Simulation summary

DFT-LDA gives Hf4CN2 [I4/mmm] a bulk modulus K of 241 GPa. r²SCAN gives ordered Ge0.5Sn0.5O2 [Cmmm] a ΔH_f of -1.83 eV/atom. rev-vdW-DF2 predicts that a (110)-oriented film of PbSnS2 (~12 Å thick ({100} of the parent cubic lattice), outermost Pb replaced by Hg) has a vacuum work function of 5.10 eV. PET-MAD-S 1.6 (machine-learned potential) gives a neutral La monovacancy in L12 InLa3 [Pm-3m] (indium-rich, 32 atoms/cell) a defect formation enthalpy ΔH_f of 0.34 eV. GGA-PBE gives the ordered PbS0.5Se0.5 (11-20) surface [R-3m] (slab thickness = 8.6 Å) a conduction band minimum below the vacuum level of 3.43 eV. HSE06@PBE gives O-site P in AlLiC2O6 [R-3] (site fraction 1/24) (remark: doubtful) a calculated largest gap near E_F of 2.481 eV. r2SCAN+D3(BJ) gives an atomically thin sheet of ordered InTe0.5Se0.5 [R3m] (1L nanosheet) an orientationally averaged effective hole mass (harmonic average) of 0.239 mₑ. revPBE gives the Au3Li (1 1 1) surface [Pm-3m] (slab thickness = 9.2 Å) (remark: doubtful) a DOS within ~0.2 eV of E_F of 0.301 states/eV per atom. GGA-PBEsol predicts that Sn-site Ga in ordered Sn0.5Si0.5O2 [P21] (site fraction 1/4) has a total spin magnetic moment of the cell of 1 μ_B and a largest on-site spin moment of 0.120 μ_B. GGA-PBE predicts that the w-BN (11-20) surface (slab thickness = 5.1 Å) has a conduction band minimum below the vacuum level of 2.62 eV. Measurements on BN (cubic, F-43m) find an electron affinity of -0.3 eV. WC gives a neutral Sc monovacancy in ordered Sc0.5Ga0.5N [R-3m] (vs. pure elements, 28 atoms/cell) (remark: doubtful: it includes the strain energy of another functional's geometry) a defect formation enthalpy ΔH_f of 8.91 eV. r²SCAN predicts that a neutral N vacancy (next to 2 Al and 4 Sc) in ScAlN2 [P4/mmm] (32-atom cell, from the pure elements) has a defect formation enthalpy ΔH_f of 4.17 eV.